Simulation summary

NaLiTiCoO4 [No. 8] by DFT (PBE) => minimum first-shell coordination distance d_min of Na 2.299 angstrom, longest Na–neighbour distance in the first coordination sphere 2.401 angstrom
sodium ferrite (NaFeO2) [No. 12] by DFT (PBE) => minimum first-shell coordination distance d_min of Na 2.386 angstrom, longest Na–neighbour distance in the first coordination sphere 2.400 angstrom
NaSb [P21/c] by DFT (r2SCAN) => minimum first-shell coordination distance d_min of Na 3.236 angstrom, longest Na–neighbour distance in the first coordination sphere 3.572 angstrom
α-NaVO3 [C2/c] by DFT (PBE) => minimum first-shell coordination distance d_min of Na 2.375 angstrom, longest Na–neighbour distance in the first coordination sphere 2.691 angstrom
alpha-sodium azide by DFT (PBEsol) => minimum first-shell coordination distance d_min of Na 2.477 angstrom, longest Na–neighbour distance in the first coordination sphere 2.512 angstrom
NaTlSb2Se4 [No. 12] by DFT (PBEsol) => minimum first-shell coordination distance d_min of Na 3.018 angstrom, longest Na–neighbour distance in the first coordination sphere 3.044 angstrom
Na2TaNbO6 [R3], -0.75% uniaxial strain along [0001] by DFT (PBE) (remark: doubtful) => minimum first-shell coordination distance d_min of Na 2.458 angstrom